DFT results

rev-vdW-DF2 run on 1T-tantalum diselenide (P-3m1) finished: ΔHf = -0.8 eV per atom
PET-MAD-S 1.6 (machine-learned potential) run on In1 Ir1 Rh1 Ti1 (I-4m2) finished: C44 = 92.66 GPa, ν (Hill average) = 0.321, vL (polycrystal) = 5.008 km s⁻¹, shear sound speed (polycrystalline) = 2.570 km s⁻¹, θD from elastic constants = 342.9 K